First-principles data

Ba₂Se₃ (Cmc2₁, #36), neutral missing Se atom (site 3 of 3), 30-atom supercell, Se-rich conditions / PBEsol+D3(BJ) (remark: doubtful: it includes the strain energy of another functional's geometry) / formation energy E_f 0.70 eV
Sc₃Ni₄P₄ (C2/m, #12), neutral missing P atom (9-fold site), 33-atom cell, μ_i = μ_i(pure element) / MACE-MPA-0 (machine-learned potential) / formation energy E_f 2.54 eV
Ba4As (I4/m), neutral Ba interstitial, 25-atom cell, Ba-rich / WC (remark: doubtful: it includes the strain energy of another functional's geometry) / formation energy E_f 1.29 eV
TaWMo₁₄ (P4/mmm, #123), neutral missing Mo atom (site 1 of 5), 32-atom cell, μ_i = μ_i(pure element) / PBEsol / formation energy E_f 3.45 eV
Ca₄AuGa₃ (Pmm2, #25), neutral Au-on-Ga antisite (site 2 of 3), 32-atom cell, μ_i = μ_i(pure element) / PBEsol / formation energy E_f -0.43 eV
Ta₄NiAl (P4/mcc, #124), neutral He at an interstitial site, 24-atom cell, μ_i = μ_i(pure element) / PBEsol / formation energy E_f 3.38 eV
HfZrV4 (F-43m), neutral V vacancy, 24-atom cell, from the pure elements / PBEsol / formation energy E_f 2.06 eV
CsGeBrI₂ (P1, #1), neutral I-on-Ge antisite, 30-atom cell, μ_i = μ_i(pure element) / PBEsol (remark: doubtful) / formation energy E_f 1.19 eV
ZrSSe (P3m1, #156), neutral S-on-Se antisite (site 1 of 4), 36-atom cell, μ_i = μ_i(pure element) / TM (remark: doubtful: it includes the strain energy of another functional's geometry) / formation energy E_f -0.36 eV
CaAu₆Zn₆ (C2/m, #12), neutral missing Zn atom (site 2 of 2), 26-atom cell, μ_i = μ_i(pure element) / PBEsol / formation energy E_f 0.87 eV
AgTl₃Te₂ (P2₁/c, #14), neutral Te-on-Ag antisite, 24-atom cell, μ_i = μ_i(pure element) / PBEsol / formation energy E_f 0.87 eV
Nb₃Pd (Pm3̄n, #223), neutral missing Nb atom, 32-atom supercell, Nb-rich conditions / PBEsol / formation energy E_f 2.53 eV
HfPt₃S₂Se₆ (Cm, #8), neutral native Hf interstitial, 24-atom cell, μ_i = μ_i(pure element) / HSE06+D3(BJ) (remark: doubtful: it includes the strain energy of another functional's geometry) / formation energy E_f -2.08 eV
Y₂Ni₂O₇ (Fd3̄m, #227), neutral missing O atom (next to 4 Y), 44-atom cell, μ_i = μ_i(pure element) / r2SCAN / formation energy E_f 5.02 eV
NaAg₃S₂ (Fd3̄m, #227), neutral missing S atom, 24-atom cell, μ_i = μ_i(pure element) / HSE06 (remark: doubtful: it includes the strain energy of another functional's geometry) / formation energy E_f 1.94 eV
Zr₂Ru₃In (P4/mmm, #123), neutral In-on-Ru antisite (next to 4 In, 6 Ru and 4 Zr), 24-atom cell, μ_i = μ_i(pure element) / PBEsol (remark: doubtful) / formation energy E_f 1.35 eV